Calculated properties

Ba<sub>5</sub>AgIn<sub>4</sub> [P4/mmm, No. 123] | r²SCAN | R(450 nm): 56 % | R(550 nm): 61 % | R(633 nm): 60 % | R(650 nm): 60 %
Hf<sub>3</sub>NiIr<sub>2</sub>GaAl<sub>2</sub> [Amm2, No. 38] | r²SCAN | R(450 nm): 50 % | R(550 nm): 47 % | R(633 nm): 54 % | R(650 nm): 55 %
Sc4Ru2CuSn [R-3m] | r²SCAN | R(450 nm): 44 % | R(550 nm): 43 % | R(633 nm): 43 % | R(650 nm): 42 %
Cu<sub>7</sub>Zn<sub>3</sub> [C2/m, No. 12] | r²SCAN | R(450 nm): 43 % | R(550 nm): 76 % | R(633 nm): 92 % | R(650 nm): 93 %